Compound, Symmetry, Functional, Barium 5p occupation number per atom, VBM-referenced center of mass of the occupied Ba 5p partial DOS [eV], tin 5s occupation number per atom, VBM-referenced center of mass of the occupied Sn 5s partial DOS [eV], tin 5p occupation number per atom, VBM-referenced center of mass of the occupied Sn 5p partial DOS [eV]
barium tin tetrafluoride, "Cmcm, No. 63", r2SCAN, 5.9, -10.17, 1.7, -3.05, 0.9, -2.83